We ran r²SCAN+rVV10 on the point defect Pb_Ga in Co5Ni2Ga (Amm2) (substituted fraction x = 1/4) (remark: doubtful: it includes the strain energy of another functional's geometry) and found that its energy of substitution is 2.62 eV. We ran HISS+SOC on the (100) facet of Pb2HgS3 (C2/m) (18.0 Å thick film) (remark: doubtful: it includes the strain energy of another functional's geometry) and found that its surface energy γ is 0.29 J/m2. We ran HISS on Cu substituting for Si in Si2N2O (Cmc21) (1 in 16) (remark: doubtful: the cell isn't fully relaxed) and found that its calculated widest gap in the density of states around EF is 4.364 eV, its calculated HOMO-LUMO gap is 2.409 eV, its total spin moment ms of the cell is 3 μB and its largest single-site spin moment (m_max) is 0.995 μB. We ran WC on ThTlAuS3 (Cmcm) and found that its mh* (harmonic average over directions) is 0.829 m_0. When the (110) facet of W (Pm-3n) (8.0 Å thick film) is calculated with HSE06, the calculated E_gap is 0.00 eV. Measurements on bulk W (β, Pm-3n) find a band gap of 0 eV (a metal, no gap). When a sheet of WReS4 (Pmmn) (3 layers) is calculated with rVV10, the density of electronic states g(E) within roughly 0.2 eV on either side of the Fermi level is 0.494 states/eV per atom. When a neutral Se-on-Mo antisite (next to 6 S) in WMo3S4Se4 (P-6m2) (36-atom cell, from the pure elements) is calculated with LDA (remark: doubtful: it includes the strain energy of another functional's geometry), the E_form is 5.32 eV. We ran BEEF-vdW on ZrMn6GaGe5 (P-6m2) and found that its density of electronic states g(E) within roughly 0.4 eV on either side of the Fermi level is 0.574 states/eV per atom, its DOS spin polarization near EF is 16.41 % and its largest single-site spin moment (m_max) is 2.129 μB.